PBEsol run on monoclinic LaNiGa (C2/m, #12) (remark: without LO-TO splitting) finished: top zone-centre optical mode = 195 cm-1
HSE06 run on TaNi (P4/nmm) finished: frequency of the lowest Γ-point optical mode (negative values denote imaginary frequencies) = 145.4 cm-1
mTASK run on MgCd3S3Se (P3m1), at 1 GPa finished: computed direct band gap = 2.939 eV
N12 run on monoclinic FeNi2Te4 (C2/m, #12), 2.5 GPa finished: volume per atom = 18 Å³ per atom
B3LYP+SOC run on MgHgSe2 (P-4m2) finished: computed VBM–CBM gap = 1.5 eV
HSE06+D3 run on trigonal As2Se3 (P-3m1, #164), (0001) plane strained biaxially by +2.4%, remaining dimensions unchanged (remark: without LO-TO splitting) finished: top zone-centre optical mode = 256 cm-1
PBEsol run on orthorhombic Al2NP (Pmn2_1, #31), -2% biaxial strain parallel to (001) finished: volume per atom = 14 Å³ per atom
SOGGA run on Rb2PtSe2 (Immm), +2.4% biaxial strain in the (100) plane finished: frequency of the lowest Γ-point optical mode (negative values denote imaginary frequencies) = 48.76 cm-1